Relaxed structures from a DFT study of Si on C's site at the C core of the 90° Shockley partial in SiC (F-43m)

They can include metastable forms and reference structures, such as a clean host or a free molecule. Learned potentials proposed many of the starting structures, and made any amorphous part.

The defect in the dipole's cell (C287Si289, charge +1, net moment 1 μB), relaxed in r2SCAN:
576
Lattice="15.0888 -15.1411 0.0158 16.9147 15.1411 -0.0209 0 0 12.3218" pbc="T T T"
Si 17.465 -12.286 0.011
Si 13.845 -9.774 0.009
C 8.444 -7.882 0.015
Si 15.608 -7.254 0.006
C 15.641 -5.364 0.006
C 20.908 -5.396 0.005
Si 22.672 -4.823 0.017
Si 6.602 -4.694 0.01
Si 17.425 -4.736 0.004
C 22.694 -2.938 0.019
C 27.851 -2.909 0
C 6.527 -2.804 0.005
C 12.19 -2.823 0
C 17.529 -2.847 0.002
Si 2.882 -2.196 0.01
Si 14.025 -2.197 0.003
C 2.627 -0.309 0.032
C 14.285 -0.313 0.003
Si 0.828 0.322 0.003
Si 6.055 0.361 0.016
C 16.275 2.212 -0.001
C 27.284 2.167 -0.005
Si 18.076 2.842 -0.004
Si 23.538 2.756 0.043
Si 12.823 2.901 0
C 18.153 4.732 0.001
C 23.552 4.68 0.022
C 12.867 4.768 0.005
Si 25.356 5.334 0.002
Si 14.629 5.379 0.002
Si 19.949 5.353 0.004
C 9.34 7.246 -0.004
C 14.637 7.258 0.004
C 19.968 7.251 0.001
Si 11.105 7.851 0.016
Si 16.403 7.888 -0.001
Si 21.756 7.889 0.004
C 11.082 9.723 0.038
C 16.366 9.776 -0.006
C 21.733 9.789 -0.005
Si 12.834 10.357 0
Si 18.133 10.409 -0.009
C 18.037 12.298 -0.016
Si 24.452 -2.493 0.084
Si 10.911 0.503 0.139
Si 25.177 -0.37 0.769
Si 8.814 0.507 1.167
C 9.409 -2.732 1.448
C 26.878 -0.458 1.425
C 13.063 -12.933 1.547
C 14.743 -10.405 1.548
C 20.034 -10.366 1.53
Si 16.511 -9.772 1.547
C 11.131 -7.885 1.546
C 16.49 -7.886 1.546
C 21.778 -7.879 1.537
Si 12.931 -7.252 1.547
Si 18.259 -7.255 1.545
C 12.963 -5.352 1.547
C 18.283 -5.373 1.545
C 7.55 -5.299 1.546
Si 20.053 -4.763 1.548
Si 9.367 -4.66 1.507
Si 14.766 -4.73 1.546
C 20.127 -2.878 1.545
C 14.87 -2.837 1.548
Si 11.334 -2.151 1.527
Si 16.682 -2.207 1.54
C 22.083 -0.394 1.542
C 16.92 -0.32 1.526
Si 18.737 0.307 1.499
Si 30.206 0.314 1.518
C 3.266 2.229 1.533
C 13.646 2.221 1.541
C 18.959 2.194 1.53
C 8.45 2.321 1.466
Si 20.792 2.799 1.534
Si 4.988 2.904 1.516
Si 10.2 2.948 1.525
Si 15.422 2.851 1.541
C 15.495 4.738 1.541
C 20.848 4.703 1.543
C 26.25 4.664 1.538
C 10.221 4.799 1.538
Si 6.7 5.402 1.508
Si 11.99 5.383 1.543
Si 17.274 5.368 1.54
C 22.668 7.25 1.546
C 17.292 7.259 1.539
Si 13.751 7.875 1.544
Si 19.072 7.891 1.539
C 13.717 9.754 1.544
C 19.044 9.786 1.534
Si 15.469 10.397 1.535
Si 20.824 10.431 1.533
C 15.378 12.285 1.524
Si 17.122 12.931 1.523
C 16.909 14.822 1.52
Si 14.827 -12.293 1.55
Si 11.141 -9.799 1.551
Si 23.548 -7.292 1.55
Si 7.546 -7.23 1.557
C 23.542 -5.433 1.557
Si 25.294 -4.831 1.614
C 3.829 -2.814 1.554
Si 21.89 -2.287 1.568
Si 27.02 -2.324 1.565
Si 5.614 -2.144 1.567
C 5.343 -0.257 1.613
C 11.752 -0.299 1.589
Si 3.491 0.343 1.564
Si 13.493 0.329 1.559
C 24.386 2.115 1.645
Si 26.302 2.732 1.556
Si 22.653 5.329 1.561
C 11.99 7.25 1.553
C 25.268 -2.939 1.7
Si 23.699 0.278 2.175
C 9.091 -0.277 2.892
Si 8.6 -2.104 3.021
Si 27.529 0.282 3.026
Si 7.581 2.949 3.015
C 7.583 4.804 3.042
C 15.723 -12.926 3.09
Si 17.473 -12.286 3.093
C 12.06 -10.416 3.089
C 17.4 -10.402 3.087
Si 13.843 -9.778 3.088
Si 19.153 -9.761 3.081
C 8.443 -7.884 3.094
C 13.824 -7.885 3.086
C 19.132 -7.888 3.083
Si 15.607 -7.256 3.085
Si 20.895 -7.275 3.081
Si 10.238 -7.229 3.083
C 15.639 -5.368 3.085
C 20.9 -5.416 3.086
C 10.255 -5.303 3.07
Si 22.664 -4.843 3.095
Si 12.078 -4.703 3.087
Si 17.42 -4.74 3.085
Si 6.653 -4.637 3.092
C 22.662 -3.011 3.097
C 17.515 -2.853 3.084
C 27.866 -2.904 3.11
C 12.159 -2.805 3.096
C 6.648 -2.67 3.091
Si 2.875 -2.198 3.088
Si 14.014 -2.191 3.091
Si 19.295 -2.236 3.085
C 2.636 -0.307 3.088
C 14.286 -0.308 3.112
C 19.482 -0.346 3.074
C 29.353 -0.329 3.051
Si 0.84 0.323 3.074
Si 10.861 0.348 3.091
Si 16.089 0.323 3.087
Si 21.241 0.254 3.067
C 21.654 2.142 3.104
C 11.015 2.239 3.059
C 16.281 2.211 3.078
C 27.27 2.168 3.074
C 5.826 2.353 3.068
Si 18.081 2.84 3.074
Si 29.057 2.832 3.065
Si 12.788 2.856 3.076
C 12.847 4.738 3.082
C 18.158 4.734 3.077
C 23.548 4.685 3.124
Si 25.359 5.332 3.086
Si 9.344 5.401 3.073
Si 14.619 5.364 3.081
Si 19.954 5.357 3.08
C 14.63 7.247 3.082
C 9.34 7.258 3.08
C 19.978 7.262 3.077
Si 11.107 7.853 3.096
Si 16.398 7.883 3.079
Si 21.771 7.905 3.081
C 11.092 9.718 3.12
C 16.363 9.771 3.075
C 21.764 9.828 3.073
Si 12.839 10.359 3.094
Si 18.129 10.406 3.072
C 18.033 12.296 3.065
Si 14.491 12.919 3.067
Si 6.019 0.502 3.215
Si 23.534 2.774 3.197
Si 24.327 -2.315 3.279
C 23.719 -0.494 3.903
Si 8.11 0.512 4.251
C 22.207 -0.508 4.473
C 26.733 -0.376 4.548
C 8.441 2.323 4.549
C 13.054 -12.934 4.629
Si 14.823 -12.296 4.631
C 14.741 -10.407 4.629
C 20.033 -10.363 4.63
Si 11.156 -9.775 4.63
Si 16.509 -9.773 4.628
C 11.141 -7.871 4.622
C 16.488 -7.888 4.626
C 21.779 -7.878 4.621
Si 18.257 -7.258 4.623
Si 23.547 -7.282 4.636
Si 7.544 -7.231 4.635
Si 12.936 -7.246 4.625
C 12.968 -5.352 4.622
C 18.279 -5.38 4.625
C 23.544 -5.424 4.642
C 7.549 -5.302 4.631
Si 20.049 -4.775 4.626
Si 9.364 -4.663 4.622
Si 14.768 -4.73 4.625
C 20.11 -2.903 4.627
C 3.812 -2.832 4.622
C 14.873 -2.842 4.626
C 9.401 -2.735 4.619
Si 21.87 -2.342 4.63
Si 26.965 -2.268 4.631
Si 16.679 -2.207 4.625
Si 5.58 -2.145 4.627
C 16.91 -0.321 4.628
Si 3.429 0.335 4.647
Si 13.428 0.341 4.649
Si 18.698 0.314 4.62
Si 30.202 0.314 4.592
C 3.26 2.229 4.622
C 13.634 2.222 4.62
C 18.94 2.203 4.62
Si 15.419 2.847 4.618
Si 20.765 2.821 4.629
Si 26.354 2.818 4.639
Si 4.984 2.91 4.62
Si 10.195 2.903 4.598
C 15.493 4.735 4.62
C 20.838 4.719 4.625
C 26.285 4.716 4.621
C 10.217 4.771 4.607
Si 22.643 5.346 4.648
Si 6.701 5.4 4.594
Si 11.984 5.373 4.623
Si 17.273 5.365 4.618
C 11.988 7.243 4.632
C 17.29 7.255 4.618
C 22.664 7.259 4.626
Si 13.751 7.867 4.625
Si 19.071 7.886 4.617
C 13.722 9.742 4.626
C 19.04 9.779 4.612
Si 15.471 10.394 4.616
Si 20.818 10.422 4.611
C 15.383 12.284 4.608
Si 17.126 12.931 4.606
C 16.92 14.824 4.596
Si 25.298 -4.818 4.676
C 25.276 -2.959 4.726
Si 11.29 -2.153 4.651
C 5.171 -0.283 4.681
C 11.569 -0.268 4.695
C 24.569 2.156 4.741
Si 24.992 0.278 4.999
C 7.83 -0.284 5.96
Si 8.321 -2.137 6.093
C 19.592 -0.338 6.116
C 29.372 -0.338 6.129
Si 21.448 0.26 6.074
Si 27.577 0.263 6.089
C 21.678 2.158 6.142
C 5.878 2.256 6.144
Si 7.591 2.934 6.102
C 7.581 4.791 6.127
Si 9.346 5.387 6.146
C 18.04 12.296 6.148
Si 14.48 12.907 6.144
C 15.72 -12.926 6.173
Si 17.468 -12.284 6.173
C 12.058 -10.413 6.171
C 17.399 -10.397 6.168
Si 13.842 -9.776 6.17
Si 19.152 -9.743 6.163
C 8.443 -7.88 6.176
C 13.823 -7.882 6.167
C 19.138 -7.87 6.164
Si 15.607 -7.255 6.167
Si 20.906 -7.257 6.162
Si 10.241 -7.238 6.163
C 15.639 -5.364 6.167
C 20.925 -5.382 6.167
C 10.27 -5.328 6.15
Si 22.697 -4.79 6.182
Si 6.602 -4.694 6.17
Si 12.087 -4.714 6.162
Si 17.423 -4.737 6.165
C 22.75 -2.902 6.184
C 27.85 -2.914 6.165
C 6.527 -2.804 6.166
C 12.188 -2.823 6.162
C 17.521 -2.847 6.165
Si 2.884 -2.196 6.173
Si 14.022 -2.197 6.166
Si 19.312 -2.224 6.159
C 2.632 -0.309 6.196
C 14.281 -0.313 6.168
Si 0.834 0.323 6.171
Si 16.073 0.324 6.159
Si 6.057 0.361 6.177
C 16.272 2.212 6.161
C 27.275 2.158 6.167
C 11.071 2.348 6.153
Si 18.071 2.845 6.159
Si 23.535 2.766 6.221
Si 29.055 2.833 6.156
Si 12.823 2.9 6.16
C 18.151 4.734 6.161
C 23.546 4.687 6.184
C 12.867 4.767 6.163
Si 25.352 5.336 6.163
Si 14.63 5.378 6.162
Si 19.946 5.357 6.165
C 9.341 7.244 6.155
C 14.638 7.256 6.164
C 19.967 7.253 6.161
Si 11.105 7.853 6.174
Si 16.403 7.887 6.159
Si 21.755 7.892 6.164
C 11.083 9.72 6.197
C 16.368 9.773 6.156
C 21.732 9.79 6.154
Si 12.832 10.356 6.162
Si 18.134 10.408 6.153
Si 24.52 -2.318 6.322
Si 10.911 0.503 6.3
C 25.07 -0.494 6.781
Si 8.814 0.506 7.327
C 26.598 -0.493 7.488
C 9.409 -2.731 7.609
C 22.145 -0.383 7.647
C 8.45 2.32 7.627
C 13.062 -12.935 7.707
Si 14.825 -12.293 7.711
C 14.743 -10.405 7.709
C 20.034 -10.367 7.691
Si 11.135 -9.8 7.711
Si 16.511 -9.771 7.708
C 11.13 -7.885 7.707
C 16.491 -7.885 7.706
C 21.777 -7.883 7.698
Si 12.93 -7.252 7.708
Si 18.26 -7.252 7.704
Si 23.546 -7.297 7.708
Si 7.545 -7.226 7.717
C 12.963 -5.352 7.708
C 18.287 -5.37 7.704
C 23.542 -5.448 7.716
C 7.55 -5.296 7.707
Si 20.059 -4.757 7.705
Si 9.367 -4.659 7.668
Si 14.766 -4.729 7.708
C 20.138 -2.871 7.7
C 3.831 -2.814 7.716
C 14.869 -2.837 7.711
Si 21.908 -2.275 7.708
Si 26.971 -2.331 7.712
Si 11.333 -2.15 7.689
Si 16.681 -2.204 7.704
Si 5.616 -2.144 7.728
C 16.918 -0.318 7.694
Si 3.495 0.343 7.725
Si 13.492 0.33 7.723
Si 18.735 0.313 7.67
Si 30.19 0.313 7.672
C 3.268 2.228 7.694
C 13.645 2.222 7.703
C 18.952 2.2 7.693
Si 26.273 2.732 7.708
Si 20.784 2.81 7.696
Si 4.988 2.904 7.677
Si 10.2 2.947 7.685
Si 15.421 2.851 7.704
C 15.494 4.738 7.703
C 20.843 4.713 7.703
C 26.245 4.668 7.697
C 10.221 4.796 7.698
Si 22.648 5.342 7.72
Si 6.699 5.4 7.668
Si 11.99 5.38 7.702
Si 17.274 5.369 7.702
C 11.991 7.244 7.71
C 17.292 7.259 7.701
C 22.666 7.259 7.705
Si 13.75 7.872 7.704
Si 19.073 7.891 7.7
C 13.717 9.75 7.704
C 19.045 9.786 7.696
Si 15.469 10.394 7.695
Si 20.825 10.431 7.695
C 15.377 12.28 7.684
Si 17.119 12.929 7.684
C 16.9 14.821 7.679
Si 25.292 -4.843 7.773
C 5.347 -0.257 7.774
C 11.751 -0.299 7.752
C 24.375 2.112 7.803
C 25.266 -2.998 7.858
Si 23.89 0.24 7.997
C 9.09 -0.276 9.054
Si 27.433 0.267 9.118
C 15.724 -12.926 9.248
C 12.055 -10.419 9.248
C 17.399 -10.402 9.247
Si 13.84 -9.78 9.247
Si 19.153 -9.762 9.241
C 13.824 -7.886 9.246
C 19.131 -7.889 9.243
Si 15.608 -7.256 9.245
Si 20.893 -7.278 9.239
Si 10.238 -7.227 9.243
C 15.641 -5.366 9.245
C 20.899 -5.419 9.244
C 10.256 -5.301 9.231
Si 22.663 -4.853 9.245
Si 12.078 -4.702 9.248
Si 17.424 -4.736 9.243
C 22.668 -3.024 9.241
C 17.525 -2.848 9.242
Si 2.875 -2.199 9.248
Si 19.31 -2.224 9.237
Si 8.6 -2.103 9.182
C 2.637 -0.308 9.246
C 19.536 -0.335 9.221
C 29.298 -0.336 9.172
Si 0.842 0.323 9.228
Si 21.328 0.27 9.183
C 11.014 2.239 9.221
C 16.281 2.213 9.242
C 27.254 2.165 9.22
C 5.826 2.351 9.229
Si 18.081 2.842 9.238
Si 29.047 2.825 9.218
Si 7.581 2.946 9.176
Si 12.788 2.856 9.237
C 12.846 4.738 9.243
C 18.158 4.736 9.24
C 7.582 4.801 9.203
Si 25.353 5.338 9.241
Si 9.344 5.397 9.233
Si 14.618 5.364 9.242
Si 19.954 5.36 9.243
C 14.63 7.246 9.244
C 9.339 7.251 9.24
C 19.978 7.264 9.24
Si 16.398 7.882 9.24
Si 21.771 7.908 9.244
C 16.363 9.769 9.235
C 21.764 9.829 9.235
Si 12.833 10.355 9.249
Si 18.129 10.405 9.233
C 18.033 12.294 9.224
Si 14.475 12.915 9.215
Si 17.473 -12.286 9.252
C 8.443 -7.88 9.254
Si 6.654 -4.636 9.253
C 27.852 -2.904 9.259
C 12.16 -2.804 9.258
C 6.649 -2.67 9.252
Si 14.015 -2.19 9.253
C 14.287 -0.306 9.276
Si 10.86 0.348 9.253
Si 16.091 0.325 9.252
C 21.655 2.16 9.255
Si 23.52 2.79 9.313
C 23.542 4.7 9.276
Si 11.11 7.838 9.255
C 11.096 9.691 9.274
Si 24.348 -2.354 9.388
Si 6.02 0.501 9.376
C 23.832 -0.52 9.824
Si 8.109 0.511 10.413
C 22.305 -0.509 10.563
C 26.757 -0.377 10.711
Si 30.193 0.314 10.721
C 8.44 2.322 10.711
C 16.914 14.824 10.739
C 13.051 -12.936 10.779
Si 14.822 -12.297 10.787
C 14.74 -10.408 10.788
C 20.031 -10.365 10.791
Si 11.159 -9.772 10.788
Si 16.509 -9.774 10.787
C 11.142 -7.869 10.783
C 16.488 -7.888 10.787
C 21.776 -7.883 10.781
Si 18.256 -7.258 10.783
Si 23.544 -7.293 10.794
Si 7.545 -7.23 10.796
Si 12.937 -7.245 10.785
C 12.97 -5.351 10.783
C 18.28 -5.378 10.784
C 23.538 -5.434 10.801
C 7.55 -5.302 10.793
Si 25.302 -4.858 10.82
Si 20.05 -4.772 10.78
Si 9.364 -4.662 10.783
Si 14.771 -4.729 10.785
C 20.122 -2.896 10.779
C 3.812 -2.833 10.783
C 14.879 -2.84 10.786
C 9.401 -2.735 10.78
Si 21.886 -2.335 10.755
Si 26.964 -2.277 10.784
Si 11.29 -2.153 10.813
Si 16.688 -2.205 10.783
Si 5.58 -2.146 10.789
C 5.17 -0.284 10.842
C 16.931 -0.319 10.785
Si 3.428 0.334 10.806
Si 13.427 0.342 10.81
Si 18.732 0.313 10.767
C 3.259 2.228 10.782
C 13.633 2.224 10.783
C 18.946 2.203 10.78
C 24.556 2.197 10.845
Si 15.419 2.848 10.78
Si 20.771 2.819 10.781
Si 26.359 2.831 10.784
Si 4.983 2.908 10.78
Si 10.195 2.903 10.759
C 15.492 4.736 10.782
C 20.84 4.718 10.788
C 26.287 4.723 10.778
C 10.217 4.77 10.769
Si 22.645 5.346 10.804
Si 6.7 5.396 10.753
Si 11.984 5.371 10.786
Si 17.273 5.365 10.781
C 11.988 7.239 10.796
C 17.29 7.256 10.78
C 22.665 7.26 10.789
Si 13.75 7.867 10.785
Si 19.071 7.886 10.78
C 13.719 9.744 10.785
C 19.04 9.779 10.773
Si 15.469 10.395 10.774
Si 20.818 10.421 10.773
C 15.379 12.285 10.759
Si 17.123 12.931 10.76
C 25.278 -3.002 10.851
C 11.569 -0.268 10.857
Si 24.988 0.345 10.919
C 7.829 -0.284 12.122
Si 21.504 0.257 12.224
Si 27.651 0.288 12.23
C 15.716 -12.927 12.331
C 12.062 -10.409 12.33
C 17.397 -10.399 12.329
Si 19.149 -9.747 12.323
C 13.825 -7.881 12.328
C 19.133 -7.874 12.324
Si 20.899 -7.267 12.322
Si 10.243 -7.238 12.324
C 10.271 -5.328 12.311
Si 12.088 -4.714 12.323
Si 19.322 -2.225 12.314
Si 8.32 -2.138 12.254
C 19.626 -0.343 12.267
C 29.416 -0.334 12.272
Si 16.081 0.323 12.313
C 21.693 2.15 12.298
C 5.877 2.256 12.305
C 11.071 2.349 12.315
Si 29.065 2.841 12.312
Si 7.59 2.934 12.263
C 7.581 4.792 12.289
Si 9.345 5.387 12.308
Si 14.49 12.911 12.298
